Simulation summary

compound; symmetry; case; method; remark; surface energy σ [J m⁻²]
(110)-oriented BaLa₃ surface; P4/mmm, No. 123; 7.9 Å film; PET-OMAD-S (machine-learned potential); -; 0.42
(101̄0)-oriented Ti₅Ni₇ surface; P3̄m1, No. 164; 4.1 Å film; MEAM (force field); -; 2.52
(100)-oriented Sc₂Mn₂CSi₂ surface; I4/mmm, No. 139; 3.8 Å film; r2SCAN meta-GGA; -; 1.54
ZrTiTe3; P21/m; (010) surface, 3.8 Å film; PET-MAD-S 1.6 (machine-learned potential); -; 0.45
(110)-oriented NiAlS₂ surface; I4̄2d, No. 122; 7.3 Å film; DFT-LDA; doubtful: it includes the strain energy of another functional's geometry; 0.71
(100)-oriented β-bismuth fluoride surface; -; 9.8 Å film; HSE06 hybrid DFT; -; 0.40
(110)-oriented V₅WRu₄ surface; P4/mmm, No. 123; 4.2 Å film; BEEF-vdW; doubtful: it includes the strain energy of another functional's geometry; 2.54
(110)-oriented HfMoO₄ surface; I4₁/amd, No. 141; 7.0 Å film; r2SCAN meta-GGA; doubtful: two programs disagree under PBEsol; 1.52
(100)-oriented Fe₂PdNi₂ surface; P4/mbm, No. 127; 6.7 Å film; PBEsol+SOC; -; 2.23
InTaO3; C2/m; (010) surface, 8.3 Å film; DFT (PBEsol); -; 0.84
(100)-oriented FrLiZnPo₂ surface; I4̄m2, No. 119; 4.6 Å film; DFT (PBEsol); -; 0.25
(110)-oriented YCuP surface; I4₁md, No. 109; 4.1 Å film; MACE-MPA-0 (machine-learned potential); -; 1.25